Simulation summary

We ran r2SCAN+rVV10 on tetraphosphorus decasulfide (P₄S₁₀) (space group P-1, No. 2) and found that its splitting of the top two valence bands is 0.01 eV.